Calculations on trigonal SrGe8O2(10-13) (space group P-3m1) with r2SCAN meta-GGA yield a surface energy of 1.04 J/m2.